Q: What does WC give for a neutral Li$_{i}$ center in cubic barium difluoride (24-atom simulation cell)?
A: The total spin moment m$_{s}$ of the cell is 1 μ_B and the largest on-site spin moment is 0.031 μ_B.

Task: estimate the PET-OMAD-S (machine-learned potential) result for a CsCl-type TiRu(110) slab (6.5 Å slab).
Answer: E$_{surf}$ 2.7 J/m^2

Q: What does PBE give for Fe$_{2}$PtNi (C2/m, no. 12)?
A: The magnetization M is 1.6 μB/atom.

Q: What does optB86b-vdW give for a tetragonal rutile tin(IV) oxide(001) slab (6.5 Å slab)?
A: The calculated band gap E$_{g}$ is 0.7 eV.
In experiments on bulk SnO2 (rutile, P42/mnm), the band gap is 3.7 eV.

Q: What does PBE+D3(BJ) give for a 2D form of MoAsI (R3m, no. 160) (3-layer) (remark: doubtful)?
A: The work function is 5.3 eV.

Q: What does MS2 give for a KLiZnS$_{2}$(100) slab (I$\bar{4}$m2, no. 119) (7.8 Å slab)?
A: The calculated minimum direct band gap is 3.128 eV.

Q: What does HSE06 give for SnSi3 (P3m1)?
A: The calculated largest energy gap near the Fermi level is 0.705 eV and the calculated HOMO-LUMO energy gap ΔE$_{HL}$ is 0.705 eV.

Q: What does HSE06 give for a B8 magnesium telluride(10$\bar{1}$0) slab (7.2 Å slab)?
A: The valence band maximum below the vacuum level is 6.1 eV.

Q: What does PBEsol give for an Al$_{2}$CS(11$\bar{2}$0) slab (P3m1, no. 156) (8.6 Å slab)?
A: The mean NN distance is 2.005 Å, the height difference between the highest and lowest nuclei in the film is 7.374 Å and the shortest nearest-neighbor distance is 1.836 Å.

Task: estimate the PBE result for VW$_{2}$Si$_{6}$ (C2/m, no. 12).
Answer: DOS near E$_{F}$ (about ±0.2 eV) 0.317 states/eV per atom

Q: What does PET-OMAD-S (machine-learned potential) give for the (010) surface of TaVH (Cm) (8.1 Å film)?
A: The E$_{surf}$ is 2.5 J/m^2.

Q: What does r²SCAN give for HfTiMo2Si4 (Pm)?
A: The DOS near E$_{F}$ (about ±0.4 eV) is 0.626 states/eV per atom.

Q: What does PBE give for a neutral Li interstitial in Sc2AlN3 (Immm) (30-atom cell)?
A: The maximum atomic displacement in the host lattice is 0.345 Å.

Task: estimate the PBEsol result for a neutral V$_{O}$ center (site 3 of 4) in scandium orthotantalate (ScTaO$_{4}$) (Pc, no. 7) (24-atom simulation cell).
Answer: average nearest-neighbor outward relaxation at the defect site -0.005 Å and maximum atomic displacement in the host lattice 0.093 Å

Q: What does PBE give for In2GaB3N3P3 (P31m)?
A: The mass per unit volume is 4.824 g/cm^3, the mean NN distance is 1.815 Å, the lattice constant a is 5.752 Å, the cell parameter along the c axis is 5.607 Å, the In–neighbour distance averaged over the 3 closest atoms is 2.168 Å and the Ga–neighbour distance averaged over the 3 closest atoms is 1.955 Å.

Task: estimate the SCAN result for an In$_{2}$GaPSb$_{2}$(010) slab (Imm2, no. 44) (20.0 Å slab) (remark: doubtful: it includes the strain energy of another functional's geometry).
Answer: E$_{surf}$ 0.5 J/m^2

Q: What does PBE give for a PtNiGe$_{2}$(010) slab (Pmn2$_{1}$, no. 31) (5.6 Å slab)?
A: The mean NN distance is 2.387 Å, the height difference between the highest and lowest nuclei in the film is 5.169 Å and the shortest nearest-neighbor distance is 2.301 Å.

Task: estimate the MACE-MPA-0 (machine-learned potential) result for barium metaniobate (BaNb$_{2}$O$_{6}$) (P$\bar{3}$1m, no. 162).
Answer: formation enthalpy -2.9 eV/atom

Task: estimate the PBEsol result for a (110)-oriented slab of IrCoAl$_{2}$ (approximately 8 Å thick, with Ag on the outermost Al sites).
Answer: mean NN distance 2.502 Å, thickness excluding van der Waals radii 7.215 Å and separation between a replacement atom and the closest atom in the rest of the thin film 2.623 Å

Task: estimate the rev-vdW-DF2 result for a 2D form of α-germanium(II) selenide (3-layer).
Answer: cleavage energy 0.5 J/m^2

Q: What does PBE give for ordered Al$_{1.5}$Ga$_{0.5}$O$_{3}$ (Cm, no. 8)?
A: The mass per unit volume is 4.083 g/cm^3, the mean NN distance is 1.812 Å, the lattice constant a is 12.10 Å, the b is 2.984 Å, the cell parameter along the c axis is 5.722 Å and the ∠(a, c) of the conventional cell is 103.7 degrees.

Task: estimate the RPBE result for a HfPtS$_{2}$Se$_{2}$(110) slab (Imm2, no. 44) (10.6 Å slab).
Answer: E$_{vac}$ − E$_{CBM}$ 5.3 eV

Task: estimate the LDA result for TiNbFe$_{4}$ (P6$_{3}$mc, no. 186).
Answer: lattice constant a 4.625 Å, cell parameter along the c axis 7.603 Å, mass per unit volume 8.586 g/cm^3, mean NN distance 2.416 Å and Fe–neighbour distance averaged over the 6 closest atoms 2.328 Å

Task: estimate the revPBE+D3(BJ) result for a Sb$_{2}$STe$_{2}$(010) slab (C2/m, no. 12) (4.1 Å slab).
Answer: valence band maximum below the vacuum level 5.1 eV